{"compound": "La3RhIn", "space_group": "#12", "method": "DFT (r2SCAN)", "magnetic moment [μB per atom]": 0.00}
{"compound": "FePdTeO6", "space_group": "#102", "method": "r2SCAN+U", "mean Bader basin volume (Fe) [Å³]": 7.6, "mean Bader basin volume (Pd) [Å³]": 12.1, "mean Bader basin volume (Te) [Å³]": 8.8, "mean Bader basin volume (O) [Å³]": 12.0}
{"compound": "Mg3Pd2", "space_group": "R-3", "method": "DFT (r2SCAN)", "plasma frequency [eV]": 5.43, "rms Fermi velocity [×10⁵ m/s]": 7.71, "resistivity times mean free path [×10⁻¹⁶ Ω m²]": 13.7, "lowest plasma frequency [eV]": 5.20, "highest plasma frequency [eV]": 5.85, "resistivity times mean free path along best axis [×10⁻¹⁶ Ω m²]": 12.4}
{"compound": "Na5InBr6", "space_group": "#12", "method": "hybrid DFT (HSE06)", "calculated least direct gap [eV]": 3.88, "calculated band gap with spin-orbit coupling [eV]": 3.86}
{"compound": "Sc5MnIr6", "space_group": "Immm", "method": "DFT (r2SCAN)", "log moment slope with log volume": 0.50, "hydrostatic bulk modulus [GPa]": 183}
{"compound": "Cu3PO4", "space_group": "P-3m1", "method": "hybrid DFT (HSE06)", "calculated least direct gap [eV]": 2.46, "calculated band gap with spin-orbit coupling [eV]": 1.96}
{"compound": "NbV2Co9", "space_group": "#123", "method": "DFT (r2SCAN)", "interband ε2 (0.5 eV)": 43, "interband ε2 (0.75 eV)": 39, "interband ε2 (1 eV)": 39, "interband ε2 (1.25 eV)": 47, "interband ε2 (1.5 eV)": 55, "interband ε2 (2 eV)": 49}
{"compound": "Ac2GaAlO6", "space_group": "#225", "method": "hybrid DFT (HSE06)", "calculated least direct gap [eV]": 5.58, "calculated band gap with spin-orbit coupling [eV]": 5.43, "calculated least direct gap with spin-orbit coupling [eV]": 5.43}
{"compound": "CaAgSn2", "space_group": "#63", "method": "DFT (r2SCAN)", "mean interband ε2 from 800 to 2500 nm": 17}
{"compound": "V6NiSi", "space_group": "Pm-3", "method": "DFT (r2SCAN)", "volume [Å³ per atom]": 12.7}
{"compound": "In2Ga4Sn3", "space_group": "#12", "method": "DFT (r2SCAN)", "nearest neighbours (Ga–Ga) [Å]": 2.65, "nearest neighbours (In–Ga) [Å]": 2.87, "nearest neighbours (Ga–Sn) [Å]": 2.88}
{"compound": "Ra4SbBr4", "space_group": "#12", "method": "r2SCAN+rVV10", "electrons per atom (filled shells, Sb 5s)": 1.8, "band centre from the Fermi level (filled shells, Sb 5s) [eV]": -9.05, "electrons per atom (filled shells, Sb 5p)": 5.0, "band centre from the Fermi level (filled shells, Sb 5p) [eV]": -2.33, "electrons per atom (filled shells, Br 4p)": 5.8, "band centre from the Fermi level (filled shells, Br 4p) [eV]": -5.81}